First-principles data

At the r2SCAN level, an O atom (bonded to 2 In and 1 Ga; 2.57 Å from the defect) at an O vacancy holding one H (charge -1; as H on metal; the missing O was bonded to 2 In and 1 Ga; nearest metals Ga at 1.7 Å, In at 2.6 Å, Ga at 3.2 Å, Zn at 3.3 Å and In at 3.5 Å) in InGaZnO4 in a low-density amorphous state at 4.75 g/cm³ (remark: such values missed their lab check; a learned potential made the glass; it may ionize in a larger cell; metals trap two of the electrons, and in HSE06 such forms are almost never as stable as charge +1) shows a ¹⁷O C_Q of 5.19 MHz and a η_Q of 0.36.